- interstitial H near the interface of SiO2 on Si(111), 1.2 Å into the amorphous SiO2 from interface 2, bonded to 1 O at charge +1, bonded to 1 Si at charge -1: HISS (remark: one site in one model; shallow levels aren't counted; a stable charge may be missing) stable charge with the Fermi level at the VBM of Si 1 e, stable charge with the Fermi level at the CBM of Si -1 e